Computed values

r²SCAN on HSE06 geometries gives the (Cᵢ–Cᵢ) defect complex in 4H-SiC (4H polytype, charge +1, spin 1/2, about Cs symmetry, nucleus: C with 2 C at 1.32 to 1.39 Å and 1 Si at 1.78 Å, part of the defect and with the most spin) (remark: in a test radical the isotropic part was over 25% off the all-electron value) an isotropic ¹³C hyperfine coupling constant of 19.8 MHz and an anisotropic ¹³C HFC A_aniso (A∥ = A_iso + 2A_aniso) of 25.4 MHz.